Computed values

Within revTPSS, the neutral O interstitial in orthorhombic TaMoN2 in Pmm2 (pure-element reservoirs, 32-atom supercell) (remark: doubtful: it includes the strain energy of another functional's geometry) is found to have a formation energy of 3.76 eV.

Neutral antisite In on the Sb sublattice in trigonal ordered InAs0.5Sb0.5 in P3m1 (36-atom simulation cell, +1% equibiaxial strain parallel to (0001)) was studied in revPBE (remark: doubtful), where its net spin moment of the cell equals 0.229 μB and its largest spin moment on one atom equals 0.056 μB.

the tetragonal CrS2 (110) surface in I-42d (film 5.4 angstroms in thickness) was studied in PET-OMat-S (machine-learned potential), where its surface energy equals -0.07 J/m2.

Within BLYP, the (110) surface of YScN2 in P4/mmm (11.8 Å film) is found to have a computed smallest direct gap of 0.188 eV.